Simulation summary

V2Pd3 (space group I4/mmm), Co substitutional on Pd (Co(Pd)) (next to 4 Pd and 8 V), 1 out of 15
functional: r²SCAN
lattice constant a: 2.684 Å
lattice constant c: 19.27 Å
mean distance from the doped site to its 12 nearest neighbours: 2.633 Å
change in volume per atom: -1.373 %

α-RbN3 (space group I4/mcm)
functional: G0W0+BSE
binding energy of the lowest direct exciton: 3.123 eV
energy of the lowest bright exciton: 6.415 eV
refractive index at 589 nm with excitons: 1.603

ordered Hg0.5Zn0.5S0.75Se0.25 (space group Cm), neutral Se-on-Hg antisite defect (Se(Hg)) (next to 4 S), 32-atom supercell, referenced to the pure elements
functional: PET-MAD-S 1.6 (machine-learned potential)
defect formation energy: 2.03 eV

magnesium telluride (100) (space group P42/mnm), 11.6 Å thick film
functional: r²SCAN
ionization potential: 6.38 eV

Zr2MnCu (110) (space group P4/mmm), 9.0 Å thick film
functional: HSE06
remark: doubtful: it includes the strain energy of another functional's geometry
surface energy: 2.02 J/m²

CaLa2As2 (space group P4/mbm)
functional: PET-OMat-S (machine-learned potential)
remark: without LO-TO splitting
top optical phonon: 176 cm⁻¹

BaClBr (space group Pnma)
functional: HSE06
lattice constant a: 8.093 Å
lattice constant b: 5.026 Å
lattice constant c: 10.25 Å

W2MoS4Te2 (space group Cm)
functional: rev-vdW-DF2
calculated band gap: 0.73 eV

BaScIrO6 (space group P312), neutral Sc self-interstitial (Sc(i)), 27-atom supercell, referenced to the pure elements
functional: LDA
remark: doubtful: it includes the strain energy of another functional's geometry
defect formation energy: -8.35 eV

1T-PdSe2 (space group P-3m1), (11-20) surface, 7.5 Å film
functional: r²SCAN+rVV10
remark: doubtful: it includes the strain energy of another functional's geometry
surface energy: 0.96 J/m²

Zr2NbAg, (110) surface slab, ca. 7 Å thick, outermost silver exchanged for gold
functional: LDA
density of states within about 0.2 eV of the Fermi level: 1.405 states/eV per atom

MgCu2SiTe3S (space group Pc)
functional: MACE-MPA-0 (machine-learned potential)
energy of formation: -0.38 eV per atom

Si5C (space group P2/m), neutral vacant Si site (Va(Si)) (site 5 of 5), 48-atom supercell
functional: SG4
density of states within about 0.4 eV of the Fermi level: 0.155 states/eV per atom

ordered Cd0.8Hg0.2O (space group C2/m)
functional: HSE06
remark: doubtful
calculated band gap: 0.27 eV

WInO4 (space group P21/c)
functional: HSE06
calculated band gap: 0.00 eV

Sc3Rh4Zn (space group R-3m), Lu substituting for Sc (14-fold site), 1 in 12
functional: r²SCAN
lattice constant a: 4.471 Å
lattice constant c: 21.84 Å
mean distance from the doped site to its 14 nearest neighbours: 2.947 Å
change in volume per atom: 0.845 %

Hf2Ni2GaBi (space group I-42d)
functional: GGA-PBEsol
calculated band gap: 0.38 eV

manganese dicyanamide (space group P42/mnm)
functional: PET-OMat-S+D3(BJ) (machine-learned potential)
remark: not the ground state
elastic constant C11: 11.03 GPa
elastic constant C12: 35.29 GPa
elastic constant C13: 45.28 GPa
elastic constant C33: 171.9 GPa
elastic constant C44: 5.39 GPa

Ta5RhPt4 (101) (space group P4/mmm), 11.1 Å thick film
functional: EV93
work function: 4.04 eV

Ni4Cu3Al (space group Pmm2), neutral Ni-on-Cu antisite defect (Ni(Cu)) (site 2 of 3), 32-atom supercell
functional: r²SCAN+rVV10
density of states within about 0.4 eV of the Fermi level: 0.809 states/eV per atom

BaGa4O7 (space group Pmn21), Zn substituting for Ga (site 2 of 2), 1 in 16
functional: HSE06
calculated widest gap near the Fermi level: 2.604 eV
calculated gap between filled and empty levels: 1.815 eV
net spin moment of the cell: 1 μB
largest spin moment on one atom: 0.779 μB

Mn2Ni2Co (space group Cm)
functional: GGA-PBEsol
net moment: 0.53 μB per atom

Y4BiTe3 (space group Cmmm)
functional: r²SCAN
elastic Debye temperature: 229.8 K

Pt2CuZn (100) (space group I4/mmm), 7.9 Å thick film
functional: r²SCAN+SOC
work function: 5.00 eV